First-principles data

1. amorphous In-Ga-Zn-O (In:Ga:Zn = 5:1:3), In atom (bonded to 5 O; 2.30 Å from the defect) at an O vacancy (charge +2; the missing O was bonded to 2 In and 2 Zn; nearest metals In at 2.3 Å, In at 2.5 Å, Zn at 2.5 Å, Zn at 2.7 Å and Zn at 2.8 Å): r²SCAN (remark: such values missed their lab check, which had only other elements; a learned potential made the glass; includes a lasting rearrangement of the glass; the sign means little, as η is near 1) QCC C_Q for In-115 189 MHz, electric field gradient asymmetry parameter 0.92
2. an O vacancy with 2 N in place of 2 O beside it near the interface of amorphous Al2O3 on amorphous In3GaZn2O8, 0.4 Å into the amorphous In3GaZn2O8 from interface 1: HISS (remark: one site in one model; a metastable level in HSE06; the glass itself may hold the carrier; involves a charge at which two N have bonded as N2 or its anion; includes a wider rearrangement of the stack; an unsure charge correction; the same calculation in HSE06 missed its lab check) (+5/+4) charge transition level above the VBM of amorphous In3GaZn2O8 2.39 eV
3. layered hexagonal AlN co-doped with 16.7 cat% Mg and 16.7 cat% Zr, held flat, clamped to the wurtzite phase's (0001) plane at -3% biaxial strain, one quasi-random Al32Mg8Zr8N48 cell: GGA-PBEsol (remark: not checked against measurements) ΔE vs. wurtzite film 435.6 meV per formula unit
4. Ta2N (P-31m, trigonal), V_N–Ar complex, the lowest of the inequivalent N sites, Ar next to 4 Ta and 2 N, host Ta displaced off the lattice sites: PBEsol on rescaled r2SCAN geometries (remark: not checked against measurements; the lowest interstitial has a host atom off its site, which may take a high barrier to reach; in the undisturbed crystal it would dissolve less, bind to vacancies more strongly and perhaps move faster) vacancy trapping energy of interstitial argon neglecting zero-point energy (positive when trapping is favorable) 1.22 eV, energy released when the vacancy captures an interstitial Ar atom (positive if exothermic, with r²SCAN zero-point correction) 1.21 eV
5. product complex of the gas-phase ligand exchange Cu(iPr-amd) + SiH2Cl2 → CuH + SiHCl2N(C(CH3)(NCH(CH3)2))(CH(CH3)2), singlet; iPr-amd: N,N'-diisopropylacetamidinate: PBE0-D3(BJ)//ωB97X-D3(BJ) (remark: not checked against measurements) 298 K enthalpy referenced to the isolated reactants -131.1 kJ/mol
6. amorphous In-Ga-O with In:Ga = 1:2, Ga atom (bonded to 4 O; 3.09 Å from the defect) at interstitial H (charge +1; as a hydroxyl; nearest metals Ga at 2.4 Å, In at 2.6 Å, Ga at 3.1 Å, Ga at 3.2 Å and In at 3.2 Å): HSE06 on r2SCAN geometries (remark: such values missed their lab check; a learned potential made the glass; includes a lasting rearrangement of the glass) ⁷¹Ga quadrupole coupling constant (C_Q) -25.6 MHz
7. amorphous HfO2 with 6.7 OH/nm², band of the bend of OH bonded to two Hf (mixed with the Hf-O stretch of OH bonded to two Hf; the 4th highest in wavenumber of 4 such; one mode per cell) at the reacting site after the step O-H* + HfCl4 → O-HfCl3* + HCl, 1.2 nm² cell: rev-vdW-DF2 (remark: such values missed their lab check in r2SCAN+rVV10; one small patch, and a learned potential made the glass; the product may have lower forms) harmonic vibrational wavenumber ν̃ 476 1/cm
8. Si(100)-(2×1), with one H on each dimer atom, etch step F2(g) → F (on the site's neighbour Si) + F (on the site's neighbour Si), with the surface's Si-Si and As-Si parted (the first reaction of F2 near the Si-Si back bond of (*Si)2(*SiH)SiH; doped with As; As in place of a subsurface Si, two bonds from the site), 1.18 nm² cell: HSE06-D3(BJ)//r2SCAN+rVV10 (remark: not checked against measurements; a state is metallic, and so sensitive to the k-mesh; for very heavy doping, and the dopant's effect is uncertain by about 0.1 eV; its electronic state is in doubt) product energy relative to the separated reactants -6.87 eV